Sr3ZnNb2O9 (P-3m1): calculated and measured properties

Density. Calculations give 5.63 g/cm³ with r2SCAN, 5.639 g/cm³ with HSE06 and 5.487 g/cm³ with PBE. Experiment gives 5.667 g/cm³ (1:2 ordered hexagonal perovskite, theoretical density from lattice parameters).

Lattice constant a. Calculations give 5.667 Å with HSE06 and 5.719 Å with PBE. Experiment gives 5.66 Å (hexagonally ordered perovskite, ceramic) and 5.658 Å (hexagonal perovskite, ceramic, 298 K).

Lattice constant c. Calculations give 7.031 Å with PBE and 6.968 Å with HSE06. Experiment gives 6.95 Å (hexagonally ordered perovskite, ceramic).